[HSE06] monoclinic PbSn₅Te₆ (lead tin telluride) (C2/m, #12): mean atomic volume = 32.5 Å3/atom
[MS2] PdNiSb (F-43m): mean atomic volume = 16.7 Å3/atom